Task: estimate the rev-vdW-DF2 result for the reaction Ru(CH3)Cp(CO)2* → RuCp(CO)2* + CH3* on Ru(0001) precovered with 10.1 O per nm² (lateral cell area: 1.59 nm²) (remark: this method missed its lab check on clean surfaces' barriers; it binds differently on the clean surface).
Answer: ΔΔE_TS (covered − clean, each vs. gas phase) 2.33 eV

Q: What does RPBE//rev-vdW-DF2 give for the bond-breaking step CH₃OH* → CH₂OH* + hydrogen adatom on molybdenum (110) with a preadsorbed C₆H₆ density of 1.7 nm⁻² (lateral cell area: 1.75 nm²) (remark: the clean surface's cell may differ in width)?
A: The ΔΔE_TS (covered − clean, each vs. gas phase) is 0.27 eV.

Q: What does RPBE//rev-vdW-DF2 give for the decomposition of adsorbed SiH₃N(CH₃)₂ to adsorbed N(CH₃)₂ and SiH₃ over Co/Si-terminated CoSi(100) with 13.7 preadsorbed silicon atoms per square nanometer (lateral cell area: 1.17 nm²) (remark: it binds differently on the clean surface)?
A: The ΔΔE_TS (covered − clean, each vs. gas phase) is 0.20 eV.

Q: What does r2SCAN+rVV10//rev-vdW-DF2 give for the reaction Ir(CH2CHCHCH2)(Cp)* → Ir(Cp)* + CH2CHCHCH2* on Ir(111) precovered with 5.6 NH per nm² (lateral cell area: 1.61 nm²) (remark: the same calculation in rev-vdW-DF2 missed its lab check on clean surfaces' barriers; the layer has a lower arrangement that the search missed; counts from the reactant's rearranged layer; the top may be too high, as its layer is in a higher form than the reactant's; the search may have missed a lower arrangement of the layer; DFT didn't follow the whole path; it binds differently on the clean surface; the clean surface's value is doubtful)?
A: The ΔΔE_TS (covered − clean, each vs. gas phase) is 2.15 eV.